{"compound": "bixbyite In2O3", "system": "Zn_{In}, charge 0, spin 1/2, on the In site with 6 O at a mean 2.19 Å, about C2 symmetry, nucleus: In with 6 O at 2.12 to 2.42 Å, 2.42 Å from the atom with the most spin, mean of 2 alike", "method": "PBEsol on HSE06 geometries", "remark": "a lower, rearranged state exists; the isotropic part lacks core polarization", "¹¹⁵In isotropic hyperfine constant [MHz]": -94.5, "¹¹⁵In dipolar hyperfine coupling T (A∥ = A_iso + 2T) [MHz]": 1.84}
{"compound": "InGaZnO4", "space_group": "P2/m", "system": "P_{O}, Ga and Zn ordered in rows, charge +2, spin 1/2, on the O site with 2 Ga and 2 Zn at a mean 2.03 Å, about C1 symmetry, nucleus: In with 6 O at 2.06 to 2.38 Å, 3.06 Å from the atom with the most spin", "method": "PBEsol on HSE06 geometries", "remark": "this charge is never the stable one; the isotropic part lacks core polarization", "¹¹⁵In isotropic hyperfine constant [MHz]": 120, "¹¹⁵In dipolar hyperfine coupling T (A∥ = A_iso + 2T) [MHz]": 6.55}